According to DFT-r2SCAN, monoclinic MnPtSb6 [C2/m, no. 12] has an elongation of the Wulff polyhedron of 1.01, a flatness of the equilibrium crystal shape of 1.011, a surface area fraction of the dominant form on the equilibrium crystal shape of 17 %, a ⟨γ⟩_Wulff of 0.59 J m-2, a nanoparticle formation energy (size 5 nm) of -0.085 eV per atom and an equilibrium morphology sphericity of 0.94.